{"compound": "SiCl adlayer on the Ni/Si-terminated NiSi(111) surface", "system": "supercell area of 1.16 nm²", "method": "optB88-vdW//rev-vdW-DF2", "remark": "not checked against measurements; the surface itself rearranges", "integral formation energy per adsorbate at 5.2 nm⁻² coverage, vs. SiH₄(g), HCl(g) and H₂(g) [eV]": -1.36}
{"compound": "cyclopentadienyl on HfN(100) with mixed Hf–N termination", "system": "supercell area of 1.03 nm²", "method": "optB88-vdW//rev-vdW-DF2", "remark": "not checked against measurements", "E_f per adsorbate at 1.0 nm⁻² (average, referenced to CH₄(g) and H₂(g)) [eV]": 3.87, "E_f per adsorbate at 1.9 nm⁻² (average, referenced to CH₄(g) and H₂(g)) [eV]": 3.82}
{"compound": "acac overlayer on the (10-15) face of ruthenium", "system": "1.35 nm² cell, acac: acetylacetonate", "method": "r2SCAN+rVV10//rev-vdW-DF2", "remark": "not checked against measurements; a forced packing, past saturation", "integral formation energy per adsorbate at 5.2 nm⁻² coverage, vs. CH₄(g), H₂O(g) and H₂(g) [eV]": 5.11}
{"compound": "Al* on Al/Co-terminated CoAl(110)", "system": "supercell area of 0.91 nm²", "method": "r2SCAN+rVV10//rev-vdW-DF2", "remark": "not checked against measurements; the slab's lower magnetic state isn't used", "adsorbate formation energy averaged over the layer, 1.1 nm⁻², taking Al(s) as the zero of energy for Al [eV]": -0.54, "adsorbate formation energy averaged over the layer, 4.4 nm⁻², taking Al(s) as the zero of energy for Al [eV]": -0.57, "adsorbate formation energy averaged over the layer, 6.6 nm⁻², taking Al(s) as the zero of energy for Al [eV]": -0.60, "adsorbate formation energy averaged over the layer, 8.8 nm⁻², taking Al(s) as the zero of energy for Al [eV]": -0.58, "adsorbate formation energy averaged over the layer, 11.0 nm⁻², taking Al(s) as the zero of energy for Al [eV]": -0.59, "adsorbate formation energy averaged over the layer, 13.2 nm⁻², taking Al(s) as the zero of energy for Al [eV]": -0.57}
{"compound": "CHC/Rh(111)", "system": "supercell area of 1.01 nm²", "method": "r2SCAN+rVV10//rev-vdW-DF2", "remark": "the surface itself rearranges; the slab's lower magnetic state isn't used", "E_f per adsorbate at 4.0 nm⁻² (average, referenced to CH₄(g) and H₂(g)) [eV]": 2.68, "E_f per adsorbate at 5.0 nm⁻² (average, referenced to CH₄(g) and H₂(g)) [eV]": 2.81, "E_f per adsorbate at 6.0 nm⁻² (average, referenced to CH₄(g) and H₂(g)) [eV]": 2.89, "E_f per adsorbate at 7.0 nm⁻² (average, referenced to CH₄(g) and H₂(g)) [eV]": 3.03, "E_f per adsorbate at 7.9 nm⁻² (average, referenced to CH₄(g) and H₂(g)) [eV]": 3.27, "E_f per adsorbate at 8.9 nm⁻² (average, referenced to CH₄(g) and H₂(g)) [eV]": 3.44}
{"compound": "SiH₃/Mo(111)", "system": "supercell area of 1.2 nm²", "method": "rev-vdW-DF2", "remark": "lies above a mixture of thinner and denser layers in rev-vdW-DF2", "E_f per adsorbate at 1.7 nm⁻² (average, referenced to SiH₄(g) and H₂(g)) [eV]": -2.69, "E_f per adsorbate at 2.5 nm⁻² (average, referenced to SiH₄(g) and H₂(g)) [eV]": -2.78, "E_f per adsorbate at 3.3 nm⁻² (average, referenced to SiH₄(g) and H₂(g)) [eV]": -2.86, "E_f per adsorbate at 4.2 nm⁻² (average, referenced to SiH₄(g) and H₂(g)) [eV]": -2.88}
{"compound": "an adlayer of CH3C on Si-terminated C54-TiSi2(111)", "system": "1.36 nm² cell", "method": "RPBE//rev-vdW-DF2", "remark": "not checked against measurements; the surface itself rearranges", "E_f per adsorbate at 7.3 nm⁻² (average, referenced to CH₄(g) and H₂(g)) [eV]": 2.80, "E_f per adsorbate at 9.5 nm⁻² (average, referenced to CH₄(g) and H₂(g)) [eV]": 3.10, "E_f per adsorbate at 11.0 nm⁻² (average, referenced to CH₄(g) and H₂(g)) [eV]": 3.44}
{"compound": "an adlayer of OH on Si-terminated MnP-type RhSi(011) (axes b < a < c)", "system": "1.58 nm² cell", "method": "RPBE//rev-vdW-DF2", "remark": "not checked against measurements; the surface itself rearranges; at best metastable in rev-vdW-DF2", "E_f per adsorbate at 13.9 nm⁻² (average, referenced to H₂O(g) and H₂(g)) [eV]": -0.18}
{"compound": "H adatom overlayer on Si/Ti-terminated Ti₅Si₃(0001)", "system": "supercell area of 1.44 nm²", "method": "optB88-vdW//rev-vdW-DF2", "remark": "not checked against measurements; the program warned about an electronic state", "E_f per adsorbate at 0.7 nm⁻² (average, referenced to H₂(g)) [eV]": -1.32}
{"compound": "an adlayer of atomic O on Si-terminated NbSi2(10-12)", "system": "1.53 nm² cell", "method": "r2SCAN+rVV10//rev-vdW-DF2", "remark": "not checked against measurements; the surface itself rearranges; at best metastable in rev-vdW-DF2; may be far too high, as forms that rebuild the surface were set aside", "E_f per adsorbate at 21.5 nm⁻² (average, referenced to O₂(g)) [eV]": -3.73}
{"compound": "Cl adatom overlayer on Al/Ni-terminated NiAl(110)", "system": "supercell area of 0.94 nm²", "method": "optB88-vdW//rev-vdW-DF2", "remark": "not checked against measurements", "E_f per adsorbate at 1.1 nm⁻² (average, referenced to Cl₂(g)) [eV]": -1.92, "E_f per adsorbate at 6.4 nm⁻² (average, referenced to Cl₂(g)) [eV]": -2.03, "E_f per adsorbate at 8.5 nm⁻² (average, referenced to Cl₂(g)) [eV]": -2.05, "E_f per adsorbate at 9.6 nm⁻² (average, referenced to Cl₂(g)) [eV]": -1.94, "E_f per adsorbate at 10.7 nm⁻² (average, referenced to Cl₂(g)) [eV]": -1.78, "E_f per adsorbate at 12.8 nm⁻² (average, referenced to Cl₂(g)) [eV]": -1.40}
{"compound": "an adlayer of CN on Mo/Si-terminated tetragonal MoSi2(110)", "system": "1.25 nm² cell", "method": "rev-vdW-DF2", "remark": "not checked against measurements", "integral formation energy per adsorbate at 0.8 nm⁻² coverage, vs. CH₄(g), NH₃(g) and H₂(g) [eV]": 2.15, "integral formation energy per adsorbate at 2.4 nm⁻² coverage, vs. CH₄(g), NH₃(g) and H₂(g) [eV]": 2.38, "integral formation energy per adsorbate at 5.6 nm⁻² coverage, vs. CH₄(g), NH₃(g) and H₂(g) [eV]": 2.51, "integral formation energy per adsorbate at 6.4 nm⁻² coverage, vs. CH₄(g), NH₃(g) and H₂(g) [eV]": 2.54}
{"compound": "an adlayer of atomic P on Co/Si-terminated CoSi2(110)", "system": "1.21 nm² cell", "method": "optB88-vdW//rev-vdW-DF2", "remark": "not checked against measurements; lies above a mixture of thinner and denser layers in rev-vdW-DF2", "E_f per adsorbate at 7.4 nm⁻² (average, referenced to PH₃(g) and H₂(g)) [eV]": -0.78}
{"compound": "CHC adlayer on the Al/Ru-terminated RuAl(110) surface", "system": "supercell area of 1.01 nm²", "method": "r2SCAN+rVV10//rev-vdW-DF2", "remark": "not checked against measurements; the slab's lower magnetic state isn't used", "E_f per adsorbate at 1.0 nm⁻² (average, referenced to CH₄(g) and H₂(g)) [eV]": 2.43, "E_f per adsorbate at 2.0 nm⁻² (average, referenced to CH₄(g) and H₂(g)) [eV]": 2.35, "E_f per adsorbate at 3.0 nm⁻² (average, referenced to CH₄(g) and H₂(g)) [eV]": 2.39, "E_f per adsorbate at 3.9 nm⁻² (average, referenced to CH₄(g) and H₂(g)) [eV]": 2.36, "E_f per adsorbate at 4.9 nm⁻² (average, referenced to CH₄(g) and H₂(g)) [eV]": 2.59, "E_f per adsorbate at 5.9 nm⁻² (average, referenced to CH₄(g) and H₂(g)) [eV]": 2.70}
{"compound": "I adatom overlayer on Al/Sc-terminated Al₃Sc(111)", "system": "supercell area of 1.16 nm²", "method": "optB88-vdW//rev-vdW-DF2", "remark": "not checked against measurements", "E_f per adsorbate at 6.0 nm⁻² (average, referenced to I2(g)) [eV]": -1.76, "E_f per adsorbate at 6.9 nm⁻² (average, referenced to I2(g)) [eV]": -1.68, "E_f per adsorbate at 7.7 nm⁻² (average, referenced to I2(g)) [eV]": -1.51}
{"compound": "an adlayer of SiH3 on Si-terminated TaSi2(10-12)", "system": "1.53 nm² cell", "method": "RPBE//rev-vdW-DF2", "remark": "not checked against measurements; at best metastable in rev-vdW-DF2", "E_f per adsorbate at 6.5 nm⁻² (average, referenced to SiH₄(g) and H₂(g)) [eV]": -0.11}
{"compound": "Si-terminated TiSi(210) (lattice parameters b < c < a) covered with atomic oxygen", "system": "supercell area of 0.97 nm²", "method": "optB88-vdW//rev-vdW-DF2", "remark": "not checked against measurements; the surface itself rearranges; may be far too high, as forms that rebuild the surface were set aside; the thin slab's top layer has slid", "E_f per adsorbate at 21.5 nm⁻² (average, referenced to O₂(g)) [eV]": -3.78}
{"compound": "atomic N adsorbed on Al-terminated γ-TiAl(110)", "system": "supercell area of 1.37 nm²", "method": "optB88-vdW//rev-vdW-DF2", "remark": "not checked against measurements; lies above a mixture of thinner and denser layers in rev-vdW-DF2", "E_f per adsorbate at 4.4 nm⁻² (average, referenced to N₂(g)) [eV]": -1.87}
{"compound": "adlayer of Me-amd on Sc/Si-terminated ScSi(010) (axes c < a < b)", "system": "1.16 nm² cell, Me-amd: N,N'-dimethylacetamidinate", "method": "optB88-vdW//rev-vdW-DF2", "remark": "not checked against measurements; a forced packing, past saturation", "integral formation energy per adsorbate at 4.3 nm⁻² coverage, vs. CH₄(g), NH₃(g) and H₂(g) [eV]": 2.61}
{"compound": "adlayer of atomic Si on Si-terminated ZrSi2(021) (axes c < a < b)", "system": "supercell area of 0.92 nm²", "method": "optB88-vdW//rev-vdW-DF2", "remark": "not checked against measurements; lies above a mixture of thinner and denser layers in rev-vdW-DF2", "E_f per adsorbate at 4.4 nm⁻² (average, referenced to SiH₄(g) and H₂(g)) [eV]": -0.25, "E_f per adsorbate at 7.6 nm⁻² (average, referenced to SiH₄(g) and H₂(g)) [eV]": -0.23, "E_f per adsorbate at 8.7 nm⁻² (average, referenced to SiH₄(g) and H₂(g)) [eV]": -0.18, "E_f per adsorbate at 13.1 nm⁻² (average, referenced to SiH₄(g) and H₂(g)) [eV]": -0.09}
{"compound": "an adlayer of atomic F on N-terminated ε-TaN(10-11)", "system": "1.12 nm² cell", "method": "rev-vdW-DF2", "remark": "not checked against measurements; the surface itself rearranges; at best metastable in rev-vdW-DF2; may be far too high, as forms that rebuild the surface were set aside", "E_f per adsorbate at 19.7 nm⁻² (average, referenced to F₂(g)) [eV]": -3.34}
{"compound": "CHC* on Al-terminated θ-CuAl₂(001)", "system": "supercell area of 1.46 nm²", "method": "RPBE//rev-vdW-DF2", "remark": "not checked against measurements; the surface itself rearranges; lies above a mixture of thinner and denser layers in rev-vdW-DF2; may be far too high, as forms that rebuild the surface were set aside; the thin slab's top layer has slid", "E_f per adsorbate at 6.8 nm⁻² (average, referenced to CH₄(g) and H₂(g)) [eV]": 4.12}
{"compound": "adlayer of Cp on Si-terminated HfSi(210) (axes b < c < a)", "system": "supercell area of 2.14 nm²", "method": "optB88-vdW//rev-vdW-DF2", "remark": "not checked against measurements", "E_f per adsorbate at 0.5 nm⁻² (average, referenced to CH₄(g) and H₂(g)) [eV]": 4.35, "E_f per adsorbate at 0.9 nm⁻² (average, referenced to CH₄(g) and H₂(g)) [eV]": 4.34, "E_f per adsorbate at 1.4 nm⁻² (average, referenced to CH₄(g) and H₂(g)) [eV]": 4.34, "E_f per adsorbate at 1.9 nm⁻² (average, referenced to CH₄(g) and H₂(g)) [eV]": 4.35, "E_f per adsorbate at 2.3 nm⁻² (average, referenced to CH₄(g) and H₂(g)) [eV]": 4.42, "E_f per adsorbate at 2.8 nm⁻² (average, referenced to CH₄(g) and H₂(g)) [eV]": 4.47}
{"compound": "an adlayer of atomic F on Si-terminated Mo3Si(110)", "system": "1.35 nm² cell", "method": "optB88-vdW//rev-vdW-DF2", "remark": "not checked against measurements; the surface itself rearranges", "E_f per adsorbate at 8.9 nm⁻² (average, referenced to F₂(g)) [eV]": -3.78, "E_f per adsorbate at 11.8 nm⁻² (average, referenced to F₂(g)) [eV]": -3.74, "E_f per adsorbate at 14.8 nm⁻² (average, referenced to F₂(g)) [eV]": -3.69}
{"compound": "SiH₃ adlayer on the Si-terminated IrSi(011) surface (axes b < a < c)", "system": "supercell area of 1.57 nm²", "method": "RPBE//rev-vdW-DF2", "remark": "not checked against measurements; at best metastable in rev-vdW-DF2; lies above a mixture of thinner and denser layers in rev-vdW-DF2", "E_f per adsorbate at 8.3 nm⁻² (average, referenced to SiH₄(g) and H₂(g)) [eV]": -0.12}
{"compound": "CH₃O adlayer on the Si-terminated PtSi(011) surface (axes b < a < c)", "system": "supercell area of 1.58 nm²", "method": "optB88-vdW//rev-vdW-DF2", "remark": "not checked against measurements; the surface itself rearranges", "integral formation energy per adsorbate at 5.7 nm⁻² coverage, vs. CH₄(g), H₂O(g) and H₂(g) [eV]": -0.49, "integral formation energy per adsorbate at 6.3 nm⁻² coverage, vs. CH₄(g), H₂O(g) and H₂(g) [eV]": -0.37}
{"compound": "atomic boron overlayer on the nickel (111) surface", "system": "supercell area of 0.85 nm²", "method": "rev-vdW-DF2", "remark": "not checked against measurements; the surface itself rearranges; may be far too high, as forms that rebuild the surface were set aside; the thin slab's top layer has slid", "E_f per adsorbate at 15.3 nm⁻² (average, referenced to BH₃(g) and H₂(g)) [eV]": -1.26}
{"compound": "adlayer of WCp on W(110)", "system": "supercell area of 1.14 nm²", "method": "optB88-vdW//rev-vdW-DF2", "remark": "not checked against measurements; lies above a mixture of thinner and denser layers in rev-vdW-DF2", "ΔEf per adsorbate at 1.8 nm^-2 vs. W(s), CH₄(g), H₂(g), mean [eV]": 4.48, "ΔEf per adsorbate at 2.6 nm^-2 vs. W(s), CH₄(g), H₂(g), mean [eV]": 4.33, "ΔEf per adsorbate at 4.4 nm^-2 vs. W(s), CH₄(g), H₂(g), mean [eV]": 5.05}
{"compound": "adlayer of CH₃O on the Al-terminated (110) surface of Al₃Ti", "system": "supercell area of 1.4 nm²", "method": "optB88-vdW//rev-vdW-DF2", "remark": "not checked against measurements", "integral formation energy per adsorbate at 0.7 nm⁻² coverage, vs. CH₄(g), H₂O(g) and H₂(g) [eV]": -0.40, "integral formation energy per adsorbate at 2.9 nm⁻² coverage, vs. CH₄(g), H₂O(g) and H₂(g) [eV]": -0.49, "integral formation energy per adsorbate at 4.3 nm⁻² coverage, vs. CH₄(g), H₂O(g) and H₂(g) [eV]": -0.45, "integral formation energy per adsorbate at 5.7 nm⁻² coverage, vs. CH₄(g), H₂O(g) and H₂(g) [eV]": -0.40, "integral formation energy per adsorbate at 7.1 nm⁻² coverage, vs. CH₄(g), H₂O(g) and H₂(g) [eV]": -0.38}
{"compound": "CH₃O/Ir(111)", "system": "supercell area of 1.03 nm²", "method": "r2SCAN+rVV10//rev-vdW-DF2", "remark": "a forced packing, past saturation", "integral formation energy per adsorbate at 11.6 nm⁻² coverage, vs. CH₄(g), H₂O(g) and H₂(g) [eV]": 1.80}
{"compound": "layer of adsorbed NH on β-Mo₂N(001) with mixed Mo/N termination", "system": "supercell area of 1.08 nm²", "method": "optB88-vdW//rev-vdW-DF2", "remark": "not checked against measurements; the surface itself rearranges", "E_f per adsorbate at 9.3 nm⁻² (average, referenced to NH₃(g) and H₂(g)) [eV]": -0.14, "E_f per adsorbate at 11.1 nm⁻² (average, referenced to NH₃(g) and H₂(g)) [eV]": 0.00}
{"compound": "an adlayer of atomic O on Si-terminated tetragonal WSi2(112)", "system": "1.24 nm² cell", "method": "optB88-vdW//rev-vdW-DF2", "remark": "not checked against measurements; lies above a mixture of thinner and denser layers in rev-vdW-DF2", "E_f per adsorbate at 2.4 nm⁻² (average, referenced to O₂(g)) [eV]": -3.57, "E_f per adsorbate at 4.8 nm⁻² (average, referenced to O₂(g)) [eV]": -3.67}